Computed values

We ran LAK on r2SCAN geometries on a Ga atom (bonded to 4 O; 3.90 Å from the defect) at an O vacancy (charge +2; the missing O was bonded to 1 In and 2 Zn; nearest metals In at 2.2 Å, Zn at 2.4 Å, Zn at 2.5 Å, Ga at 2.7 Å and Ga at 2.8 Å) in amorphous InGaZnO4 (remark: such values missed their lab check; a learned potential made the glass; the sign means little, as η is near 1) and found that its C_Q(⁷¹Ga) is 10.3 MHz.